DFT results

rutile TiO2 (P42/mnm), interstitial Ar; hybrid DFT (HSE06) (remark: the guest may have taken a host atom's site); d_min(Ar–Ti), q = +2 2.42 Å